{"formula": "film of dihafnium sulfide (0001) [P6_3/mmc] on platinum silicide (011) [Pnma]", "xc": "r2SCAN+rVV10", "interfacial work of separation [J/m^2]": 4.25, "d_min (film–substrate) [Å]": 2.60, "Φ(Hf2S) − Φ(PtSi) [eV]": -0.514}
{"formula": "NbBO4 (100) [I4_1/amd]/molybdenum ditelluride (0001) [P6_3/mmc] heterojunction", "xc": "r2SCAN+rVV10 with HSE06 band edges", "ΔEv (NbBO4 relative to MoTe2) [eV]": -3.64, "ΔEc (NbBO4 relative to MoTe2) [eV]": -0.545}